{"formula": "Cd4Al6O12Te", "sg": "I-43m", "case": "Pb_Al defect, 1 in every 12 substituted", "xc": "r2SCAN meta-GGA", "total magnetization of the cell [μB]": 1, "maximum local spin moment [μB]": 0.147}
{"formula": "Ge3Si", "sg": "P21/m", "xc": "DFT (PBEsol)", "cell volume per atom [Å3/atom]": 22}
{"formula": "TiNiAl5", "sg": "R3m", "case": "Hf_Ti defect, 1 in every 4 substituted", "xc": "DFT-LDA", "N(E) within ~0.4 eV of EF [states/eV per atom]": 0.529}
{"formula": "Ti3SnH", "sg": "Pm-3m", "case": "V_H^{×} defect, 35-atom supercell, referenced to the pure elements", "xc": "r2SCAN+SOC", "remark": "doubtful: it includes the strain energy of another functional's geometry", "E_f [eV]": 1.0}
{"formula": "Ca2NbN3", "sg": "Cmc2_1", "case": "V_Ca^{×} defect, 36-site supercell", "xc": "r2SCAN+rVV10", "total magnetization of the cell [μB]": 2, "maximum local spin moment [μB]": 0.539}
{"formula": "Cd4ZnS3Se2", "sg": "Cm", "case": "neutral H interstitial, 30-atom cell, from the pure elements", "xc": "DFT (PBEsol)", "E_f [eV]": 1.8}
{"formula": "Ca3LaNi8", "sg": "R3m", "case": "V_Ni^{×} defect (site 1 of 4), 36-site supercell", "xc": "HSEsol", "N(E) within ~0.4 eV of EF [states/eV per atom]": 0.462}
{"formula": "TiVN", "sg": "P3m1", "xc": "HSE06 hybrid DFT", "remark": "doubtful: it includes the strain energy of another functional's geometry", "ΔEf [eV per atom]": -1.2}